HSE06 predicts that an Al-for-Si substitution in tetragonal HfSiO4 (I4_1/amd, tetragonal) (charge +1, spin 1, about C2 symmetry, nucleus: Al with 4 O at 1.68 to 1.79 Å, part of the defect, 1.79 Å from the atom with the most spin) (remark: a lower, rearranged state exists; the isotropic part lacks core polarization) has a ²⁷Al isotropic hyperfine coupling constant of -22.3 MHz and a ²⁷Al anisotropic hyperfine constant b (A∥ = a + 2b) of 0.84 MHz.

ωB97X-D3(BJ) gives gaseous Sc(OMe)3⁻ (doublet, anion of: trimethoxoscandium) a stockholder (Hirshfeld) charge on Sc of 0.19 e, a Hirshfeld q(OMe) per ligand of -0.40 e, an unpaired spin population on scandium from Hirshfeld analysis of 0.92 and a Hirshfeld spin population per methoxide ligand of 0.03.